r2SCAN predicts that inverse spinel Mg2SnO4 in Imma has a compression modulus of 147 GPa.
r2SCAN gives LaCu4Zn8 in I4/mmm a compression modulus of 103 GPa.
r²SCAN+U gives NiAs2O4 in P42/mbc a compression modulus of 72 GPa.
PBEsol gives Ti6ZnSn in P-6m2 a compression modulus of 123 GPa.
r2SCAN predicts that Ba3Lu2O6 in I4/mmm has a compression modulus of 97 GPa.
r2SCAN predicts that TaPt6Zn in P4/mmm has a compression modulus of 254 GPa.
r2SCAN gives tetragonal spinel LiZnNbO4 a compression modulus of 125 GPa.
r²SCAN+rVV10 gives CaBi6O4(PO4)4 in P-1 a compression modulus of 77 GPa.
r²SCAN+D4 gives NdB in Cmcm a compression modulus of 60 GPa.
r²SCAN+rVV10 predicts that Nb2(PO4)3 in R-3c has a compression modulus of 77 GPa.
r2SCAN gives Hf4CoN2 in Cmcm a compression modulus of 202 GPa.
r2SCAN predicts that Rb2ZnSnSe4 in I-4 has a compression modulus of 24 GPa.
r²SCAN+rVV10 gives LaIr2Ge2 in P4/nmm a compression modulus of 168 GPa.
Experimentally, CrF3 (R-3c) has a bulk modulus of 29.2 GPa. r²SCAN+U predicts that CrF3 in R-3c has a compression modulus of 45 GPa.
r²SCAN+rVV10 gives Li3BiBr6 in C2/m a compression modulus of 20 GPa.
r²SCAN+rVV10 gives K3SbS3 in P213 a compression modulus of 19 GPa.
PBEsol predicts that Ni3Cu2Al in P-3m1 has a compression modulus of 192 GPa.
r2SCAN gives PbTi2O6 in C2/m a compression modulus of 160 GPa.
r²SCAN+U gives Ho8Cr7SbO32 in I222 a compression modulus of 144 GPa.
r²SCAN+rVV10 gives Nb4NiSi in P4/mcc a compression modulus of 204 GPa.
PBEsol predicts that CaTi2SnO6 in Amm2 has a compression modulus of 92 GPa.
r²SCAN+rVV10 predicts that AgTe2 in C2/m has a compression modulus of 47 GPa.
LDA gives Y31NbAg32 in Im-3m a compression modulus of 85 GPa.
r²SCAN+rVV10 gives Zr5As2Te4 in R-3m a compression modulus of 60 GPa.